1. Nb2GaC MAX phase (P63/mmc), -0.75% biaxial strain in the (0001) plane: r²SCAN lattice constant a 3.114 Å, c-axis lattice parameter 13.65 Å, crystallographic density Dx 7.751 g/cm³, nearest-neighbor distance averaged over all atoms 2.342 Å, minimum first-shell coordination distance d_min of C 2.181 Å, longest C bond length in the first coordination shell 2.181 Å [experimental value: unstrained Nb2GaC (H phase (Cr2AlC type), P63/mmc): a = 3.13 Å; unstrained Nb2GaC (P63/mmc): density 7.73 g/cm³]